{"compound": "shorted FeCAP made of (001)-oriented Pca21 ZrO2 and (111)-oriented, titanium-terminated TiN electrodes", "system": "8 cation planes thick, rock-salt TiN strained to fit the film, abrupt single-domain model, polarization counted from cubic fluorite, with 1/2 O removed for each outermost cation at its top interface, polarized toward the top interface", "method": "PBEsol with a finer k-mesh on r2SCAN+rVV10 geometries", "remark": "not checked against measurements; includes any change in the interface's reconstruction", "ΔE vs. stoichiometric interface (ref. O2, 0 K, no correction) [eV per O removed]": 5.11}
{"compound": "shorted FeCAP made of (001)-oriented Pca21 HfO2 and (111)-oriented, titanium-terminated TiN electrodes", "system": "8 cation planes thick, rock-salt TiN strained to fit the film, abrupt single-domain model, polarization counted from cubic fluorite, with 1/2 O removed for each outermost cation at its top interface, polarized toward the top interface", "method": "PBEsol on r2SCAN+rVV10 geometries", "remark": "not checked against measurements; includes any change in the interface's reconstruction", "ΔE vs. stoichiometric interface (ref. O2, 0 K, no correction) [eV per O removed]": 5.23}
{"compound": "short-circuited Mo(110)/Pca2_1-HfO2(001)/Mo(110) heterostructure", "system": "8 cation planes thick, bcc Mo strained to fit the film, abrupt single-domain model, polarization counted from cubic fluorite, with 1 O removed for each outermost cation at its top interface, polarized away from the top interface", "method": "RPBE on r2SCAN+rVV10 geometries", "remark": "not checked against measurements; an energy is sensitive to the k-mesh; includes any change in the interface's reconstruction", "ΔE vs. stoichiometric interface (ref. O2, 0 K, no correction) [eV per O removed]": 3.70}
{"compound": "shorted FeCAP made of (001)-oriented Pca21 Hf0.5Zr0.5O2 and (111)-oriented, tantalum-terminated TaN electrodes", "system": "8 cation planes thick, ordered alloy, rock-salt TaN strained to fit the film, abrupt single-domain model, polarization counted from cubic fluorite, with 1 O removed for each outermost cation at its top interface, polarized away from the top interface", "method": "r2SCAN+rVV10", "remark": "not checked against measurements; an electrode reconstructed in the reference capacitor; includes any change in the interface's reconstruction", "ΔE vs. stoichiometric interface (ref. O2, 0 K, no correction) [eV per O removed]": 5.16}